Crystal; Space group; Functional; Remark; Result
TiP; P6_3/mmc; r2SCAN+rVV10//rev-vdW-DF2; not checked against measurements; harmonic enthalpy of formation at 298 K (from solid Ti and black phosphorus) -1.343 eV/atom
MoOCl4; P-1; rev-vdW-DF2; "not checked against measurements; has imaginary modes"; harmonic enthalpy of formation at 298 K (from solid Mo and O2 gas at 1 bar and Cl2 gas at 1 bar) -1.214 eV/atom
Zr3P; P4_2/n; RPBE//rev-vdW-DF2; not checked against measurements; harmonic enthalpy of formation at 298 K (from solid Zr and black phosphorus) -0.866 eV/atom
VBr2; C2/m; r2SCAN+rVV10//rev-vdW-DF2; "not checked against measurements; open d shells are described poorly without a U"; harmonic enthalpy of formation at 298 K (from solid V and Br2 gas at 1 bar) -1.487 eV/atom
γ-Nb4N3; -; RPBE//rev-vdW-DF2; not checked against measurements; harmonic enthalpy of formation at 298 K (from solid Nb and N2 gas at 1 bar) -0.838 eV/atom
Pd9Si2; Pnma; r2SCAN+rVV10//rev-vdW-DF2; counts from a falsely ferromagnetic state of an element; harmonic enthalpy of formation at 298 K -0.453 eV/atom
D023 HfAl3; -; rev-vdW-DF2; -; harmonic enthalpy of formation at 298 K -0.402 eV/atom
Nb4O5; P4_2/nmc; r2SCAN+rVV10//rev-vdW-DF2; "not checked against measurements; open d shells are described poorly without a U"; harmonic enthalpy of formation at 298 K (from solid Nb and O2 gas at 1 bar) -2.455 eV/atom